tetragonal Ga5Mn2 (P4/mbm) by r2SCAN meta-GGA => unscreened plasma energy of free electrons 3.56 eV, least unscreened plasma energy over polarisations 3.33 eV, lowest plasmon 15.46 eV, plasmonic quality −ε1/ε2 at 633 nm 0.22, sunlight absorbed by an opaque piece 38 %, daylight through a 10 nm film 21 %
orthorhombic Al6GaSc (Cmmm) by r2SCAN meta-GGA => unscreened plasma energy of free electrons 6.99 eV, least unscreened plasma energy over polarisations 6.60 eV, lowest plasmon 15.24 eV, plasmonic quality −ε1/ε2 at 633 nm 0.52, sunlight absorbed by an opaque piece 24 %, daylight through a 10 nm film 8 %
orthorhombic Co5V (Cmmm) by r2SCAN meta-GGA => unscreened plasma energy of free electrons 4.63 eV, least unscreened plasma energy over polarisations 4.22 eV, lowest plasmon 12.60 eV, plasmonic quality −ε1/ε2 at 633 nm 0.01, sunlight absorbed by an opaque piece 35 %, daylight through a 10 nm film 14 %
orthorhombic Al3Cu2Zr2 (Cmcm) by r2SCAN meta-GGA => unscreened plasma energy of free electrons 2.99 eV, least unscreened plasma energy over polarisations 2.70 eV, lowest plasmon 15.35 eV, plasmonic quality −ε1/ε2 at 633 nm 0.14, sunlight absorbed by an opaque piece 44 %, daylight through a 10 nm film 29 %
La2YInN (P4/mmm) by r2SCAN+rVV10 => unscreened plasma energy of free electrons 3.07 eV, lowest plasmon 11.22 eV, plasmonic quality −ε1/ε2 at 633 nm 0.09, sunlight absorbed by an opaque piece 48 %, daylight through a 10 nm film 30 %, width of hyperbolic range 0.00 eV
orthorhombic Cu3Ge by r2SCAN meta-GGA => unscreened plasma energy of free electrons 7.05 eV, least unscreened plasma energy over polarisations 6.40 eV, plasmonic quality −ε1/ε2 at 633 nm 0.04, sunlight absorbed by an opaque piece 32 %, daylight through a 10 nm film 24 %, mean interband ε2 from 800 to 2500 nm 23
orthorhombic AlZn2AgSr (Imm2) by r2SCAN meta-GGA => unscreened plasma energy of free electrons 5.81 eV, least unscreened plasma energy over polarisations 5.13 eV, lowest plasmon 10.34 eV, plasmonic quality −ε1/ε2 at 633 nm 0.77, sunlight absorbed by an opaque piece 29 %, daylight through a 10 nm film 28 %
Ca2Ir3InGa4 (P-4m2) by r2SCAN meta-GGA => unscreened plasma energy of free electrons 4.22 eV, least unscreened plasma energy over polarisations 2.82 eV, lowest plasmon 14.24 eV, plasmonic quality −ε1/ε2 at 633 nm 0.50, sunlight absorbed by an opaque piece 35 %, daylight through a 10 nm film 28 %
orthorhombic Ga11Y3 (Immm) by r2SCAN meta-GGA => unscreened plasma energy of free electrons 4.65 eV, least unscreened plasma energy over polarisations 4.45 eV, lowest plasmon 14.12 eV, plasmonic quality −ε1/ε2 at 633 nm 0.37, sunlight absorbed by an opaque piece 29 %, daylight through a 10 nm film 14 %
monoclinic InIrTi (C2/m) by r2SCAN meta-GGA => unscreened plasma energy of free electrons 4.43 eV, least unscreened plasma energy over polarisations 3.88 eV, lowest plasmon 13.84 eV, sunlight absorbed by an opaque piece 44 %, daylight through a 10 nm film 25 %, width of hyperbolic range 0.00 eV
tetragonal In2Rh6C (P4/mmm) by r2SCAN meta-GGA => unscreened plasma energy of free electrons 4.07 eV, least unscreened plasma energy over polarisations 3.68 eV, lowest plasmon 20.62 eV, plasmonic quality −ε1/ε2 at 633 nm 0.36, sunlight absorbed by an opaque piece 36 %, daylight through a 10 nm film 21 %
monoclinic Au4Ag5Cu2 (P2/m) by r2SCAN meta-GGA => unscreened plasma energy of free electrons 6.74 eV, least unscreened plasma energy over polarisations 6.01 eV, plasmonic quality −ε1/ε2 at 633 nm 1.7, sunlight absorbed by an opaque piece 23 %, daylight through a 10 nm film 41 %, width of hyperbolic range 0.00 eV
orthorhombic Zn3AuCu2 (Cmmm) by r2SCAN meta-GGA => unscreened plasma energy of free electrons 8.81 eV, least unscreened plasma energy over polarisations 8.65 eV, lowest plasmon 11.40 eV, plasmonic quality −ε1/ε2 at 633 nm 1.3, sunlight absorbed by an opaque piece 19 %, daylight through a 10 nm film 33 %
orthorhombic Zn3AuCa4 (Pmm2) by r2SCAN meta-GGA => unscreened plasma energy of free electrons 4.55 eV, least unscreened plasma energy over polarisations 3.31 eV, lowest plasmon 4.05 eV, width of clear window above plasmon 0.00 eV, plasmonic quality −ε1/ε2 at 633 nm 1.6, sunlight absorbed by an opaque piece 27 %
tetragonal AuNiSr2N (P4/mmm) by r2SCAN meta-GGA => unscreened plasma energy of free electrons 3.56 eV, least unscreened plasma energy over polarisations 2.84 eV, lowest plasmon 2.96 eV, width of clear window above plasmon 0.00 eV, sunlight absorbed by an opaque piece 50 %, daylight through a 10 nm film 46 %
hexagonal Nb2TiB6 (P6/mmm) by r2SCAN meta-GGA => unscreened plasma energy of free electrons 7.10 eV, least unscreened plasma energy over polarisations 7.02 eV, lowest plasmon 23.21 eV, plasmonic quality −ε1/ε2 at 633 nm 0.59, sunlight absorbed by an opaque piece 33 %, daylight through a 10 nm film 31 %